According to DFT-PBEsol, AgLaC [P4/nmm, tetragonal] has a volume of 21.0 Å³/atom.
At the DFT-HSE06 level, HfCs2Br5I [I4mm, tetragonal] (-1% equibiaxial strain in (110)) shows a theoretical band-gap energy of 3.82 eV.